formula & case & functional & remark & result \\
\hline
amorphous InGaZnO4 & O atom (bonded to 1 In, 1 Ga and 1 Zn; 3.02 Å from the defect) at interstitial H (charge -1; as H on metal; nearest metals Zn at 1.7 Å, In at 2.1 Å, Zn at 2.9 Å, Ga at 3.0 Å and In at 3.2 Å) & r²SCAN & such values missed their lab check; a learned potential made the glass; usually not the lowest form at this charge; includes a lasting rearrangement of the glass & ¹⁷O QCC (C_Q) 4.79 MHz; electric field gradient asymmetry parameter 0.22 \\
CHC adsorbed on RhSi(011) (MnP type, b < a < c setting) with Si termination & - & r2SCAN+rVV10//rev-vdW-DF2 & the same calculation in rev-vdW-DF2 missed its lab check & E$_f$ (vs. CH$_4$(g), H$_2$(g)) 3.56 eV \\
dicobalt hexacarbonyl tert-butylacetylene adsorbed on α-cristobalite SiO2(101) with 4.9 single silanols per nm² & coverage 0.61 per nm², intact & rev-vdW-DF2//r2SCAN+rVV10 & the same calculation in r2SCAN+rVV10 missed its lab check & adsorption energy (negative if bound) -0.73 eV \\
the gas-phase dissociation HNEtMe → C2H5 + NHMe & parent molecule: ethylmethylamine & ωB97M-V//ωB97X-D3(BJ) & not checked against measurements & ΔE$_{diss}$(0 K) 3.44 eV \\
amorphous Si$_3$N$_4$ with surface densities of 4.3 NH$_2$ and 4.3 NH per nm² & reaction Ru(tmm)(CO)3 → Ru(tmm)(CO)2* + CO (Ru(tmm)(CO)3 = tricarbonyl(trimethylenemethane)ruthenium) at a full inhibitor layer of dichlorodimethylsilane (bound by SiMe2Cl2 + H* → SiC2H6Cl* + HCl; 2.6 per nm²), less one molecule per cell,, 1.16 nm² cell, gas at 10 Pa & transition-state theory on rev-vdW-DF2//r2SCAN+rVV10 & not checked against measurements; an unconfirmed saddle; its edge-sharing tetrahedra may be unusually reactive; one patch of a glass that a learned potential made; the slab has a lower form; with estimated vibrations & Arrhenius activation energy at 250 °C, relative to the adsorbed state 1.85 eV; log10(k/s⁻¹) from the adsorbed state at 250 °C -4.4; log10(k$_{rev}$/s⁻¹) at 250 °C 8.4; log10 of the reaction probability per surface collision at 250 °C -18.0 \\
In-Ga-Zn oxide (amorphous, 1:3:2 metal atomic ratio) & O atom (neighbours Ga at 1.84 Å (which has 4 O), Ga at 1.88 Å (5 O), In at 2.15 Å (6 O)), defect-free, quenched sample 3, 1 eV broadening, energy scale calibrated to ZnO's measured peak & r2SCAN with half a core hole & such values missed their lab check; a learned potential made the glass & photon energy at which the O K-edge absorption cross section first reaches 0.25 Mb 532.38 eV; centre of gravity of the oxygen K-edge X-ray absorption spectrum over 528–548 eV 539.13 eV; 1st peak energy in O K-XANES (of 2 peaks) 534.1 eV; O K-edge absorption peak energy (2nd of 2 peaks) 538.4 eV \\
interstitial Mo in amorphous Ta$_2$O$_5$ & charge +5, mean over cells & r²SCAN & not checked against measurements; a learned potential made the glass; a saddle is unconfirmed; a lower path may be missing & migration energy barrier to a distance of 10 Å, referenced to the lowest site 3.89 eV \\
sapphire (aluminum oxide) & Pt at the Al position, charge +1, no free-carrier scattering, 1e20 defects/cm³, averaged over directions & r2SCAN + T-matrix and Boltzmann transport & this method missed its lab check on dopants that give free carriers & lattice thermal conductivity at 300 K with defect scattering from the mass difference only 27.7 W/(m K) \\